The initial uptake of MoCl5 after the inhibitor bis(dimethylamino)dimethylsilane (100 Pa; a full layer wherever it stays) on Cu2O(100) with 5.6 bridging OH per nm² (a model of copper's native oxide) versus amorphous SiO2 with 4.1 OH per nm² (precursor at 10 Pa) was studied in transition-state theory on optB88-vdW//r2SCAN+rVV10 (no better than guessing on published processes) (remark: r2SCAN+rVV10 missed its lab check on sticking probabilities; first steps on ideal surfaces, not a film's selectivity; one patch of a glass that a learned potential made; the slab has a lower form; this approach missed its lab check on selectivity; uptake on oxidised Cu may be too high), where its log10(rate on oxidised Cu / rate on SiO$_2$) at 250 °C equals 6.6.